First-principles data

At the HISS level, a neutral Mn vacancy in AgMnSnSe4 (Imma) (28-atom cell) shows a total spin moment ms of the cell of 8.925 μ_B and a largest single-site spin moment (m_max) of 4.069 μ_B. According to r2SCAN+D4, I substituting for Se in AuGaSe2 (P42/m) (1 in 16) has a total spin moment ms of the cell of 1 μ_B and a largest single-site spin moment (m_max) of 0.141 μ_B. At the r2SCAN+D3(BJ) level, arsenic replacing sulfur (site 2 of 3) in orthorhombic ZnSr2S3 (Pnma, no. 62) (substituted fraction x = 1/24) shows a total spin moment ms of the cell of 1 μ_B and a largest single-site spin moment (m_max) of 0.384 μ_B. According to mTASK, strontium replacing molybdenum in hexagonal MoMgN2 (P63/mmc, no. 194) (substituted fraction x = 1/8) (remark: doubtful) has a total spin moment ms of the cell of 2.318 μ_B and a largest single-site spin moment (m_max) of 0.621 μ_B. At the WC level, tin replacing phosphorus in trigonal CrLaP2O8 (P-3, no. 147) (substituted fraction x = 1/6) shows a total spin moment ms of the cell of 8 μ_B and a largest single-site spin moment (m_max) of 2.470 μ_B. According to SCAN+rVV10, fluorine replacing oxygen (next to 1 Cr) in orthorhombic CrIn2TeO8 (Cmmm, no. 65) (substituted fraction x = 1/16) has a total spin moment ms of the cell of 5 μ_B and a largest single-site spin moment (m_max) of 2.810 μ_B. At the r²SCAN level, a neutral vacancy on the hafnium sublattice (site 2 of 3) in orthorhombic ordered HfSn0.5Ge0.5O4 (Pmmm, no. 47) (24 atoms per supercell) shows a total spin moment ms of the cell of 4.001 μ_B and a largest single-site spin moment (m_max) of 0.532 μ_B. According to r²SCAN, cadmium replacing lutetium in rhombohedral LuLiC2O6 (R-3, no. 148) (substituted fraction x = 1/4) has a total spin moment ms of the cell of 1 μ_B and a largest single-site spin moment (m_max) of 0.059 μ_B.